DFT results

B2 ScRu in Pm-3m, +3% uniaxial strain along [110]; PW91; lowest optical-branch frequency at the BZ center (negative for an imaginary mode) 204.4 1/cm